First-principles data

- CGe₄La₄NSc₄ (Cmmm): r2SCAN mean C–neighbor distance (4 nearest neighbors) 2.239 Å